Simulation summary

tetragonal NbTl₂NaSe₄ in I4̄2m, tetragonal; rMGGAC; directionally averaged hole effective mass (harmonic mean) 0.553 m₀
trigonal Al₂WTi₃ in P3̄m1, trigonal; LDA; average DOS within approximately ±0.2 eV of the Fermi level 0.421 states/eV per atom
cubic ZnNiPtHf in F4̄3m, cubic, ε_biax = +2% in the (111) plane; HSE12+SOC; calculated band-gap energy 0.00 eV
tetragonal Zn₅SeTe₄ in I4̄m2, tetragonal; HISS; calculated band-gap energy 2.46 eV
RbKO2 in C2/c, +2.25% uniaxial strain along [001], other dimensions held; B1WC; calculated minimum vertical band gap 3.613 eV
CGa4Cl6O in R3m; rVV10; E_f -0.93 eV/atom
monoclinic PbSiO₄ in P2/c, monoclinic; r2SCAN; isotropic shear modulus μ (Hill approximation) 87.42 GPa; VRH Young's modulus 228.1 GPa; ν (Hill average) 0.304; polycrystalline longitudinal sound velocity 6.280 km s⁻¹; transverse wave speed cT in a polycrystalline solid 3.329 km s⁻¹; Debye temperature from elastic constants 505.9 K
LaLi4In in Cmmm; PBEsol; compression modulus 29 GPa